Computed values

With SevenNet-0 (machine-learned potential), we obtain for tetragonal Sn2CdZnO4 (P4/mmm) a lowest optical-branch frequency at the BZ center (negative for an imaginary mode) of -285.9 cm^-1. Calculations on trigonal HfS2 (P-3m1) (in the HfSe2 lattice) with r2SCAN+rVV10 yield a lowest optical-branch frequency at the BZ center (negative for an imaginary mode) of 142.2 cm^-1. With PBE, we obtain for α-Co a lowest optical-branch frequency at the BZ center (negative for an imaginary mode) of 150.8 cm^-1. With SevenNet-0 (machine-learned potential), we obtain for monoclinic MgPbB4C4 (P2/m) a lowest optical-branch frequency at the BZ center (negative for an imaginary mode) of 16.77 cm^-1. With LDA, we obtain for cubic Au3In (Pm-3m) a lowest optical-branch frequency at the BZ center (negative for an imaginary mode) of 56.27 cm^-1. With CHGNet 0.3.0 (machine-learned potential), we obtain for cubic CoAl3 (Pm-3m) (uniaxially strained by +3% along [111], zero transverse strain) a lowest optical-branch frequency at the BZ center (negative for an imaginary mode) of -154.6 cm^-1. Calculations on FeBN2 (P-6m2) with LDA yield a lowest optical-branch frequency at the BZ center (negative for an imaginary mode) of -429.7 cm^-1. Calculations on rhombohedral CaMgC2O6 (R-3) (in the CaCdC2O6 lattice) with PBEsol yield a lowest optical-branch frequency at the BZ center (negative for an imaginary mode) of 148.3 cm^-1, a ⟨ε_∞⟩ of 2.725, a n_avg (long-wavelength limit, mean over directions) of 1.651 and a birefringence (n_e − n_o) of -0.192. Measurements on unstrained CaMgC2O6 (dolomite, R-3) find a refractive index of 1.622 (single crystal, at 589 nm, mean of principal indices) and a size of the birefringence of 0.18 (single crystal).